Simulation summary

According to rev-vdW-DF2, CH3CH(CH3)OH on N/Ti-terminated TiN(100) has a shortest bond from adsorbate O to surface Ti of 2.29 Å, a C-C bond length within the adsorbate of 1.52 Å and a C-O bond length within the adsorbate of 1.46 Å. At the r²SCAN+rVV10 level, atomic O adsorbed on bare Ti(0001) (coverage 0.84 per nm²) (remark: the slab's magnetism is unchecked; the slab's magnetism is probably much exaggerated) shows a shortest bond from adsorbate O to surface Ti of 1.92 Å. At the r²SCAN+rVV10 level, Co(CO)3(NO) adsorbed on the clean C54 TiSi2(001) surface (coverage 0.64 per nm², intact) (remark: partly dissociated, with a bond stretched by over 18%; the thin slab distorts; the surface is metastable, as it has a lower form; at best metastable, as a reacted form is lower in r2SCAN+rVV10) shows a shortest bond from adsorbate O to surface Ti of 2.07 Å, a shortest bond from adsorbate C to surface Ti of 2.28 Å, a shortest bond from adsorbate Co to surface Si of 2.30 Å, a shortest bond from adsorbate N to surface Ti of 2.04 Å, a shortest bond from adsorbate C to surface Si of 1.96 Å and a shortest bond from adsorbate O to surface Si of 1.85 Å.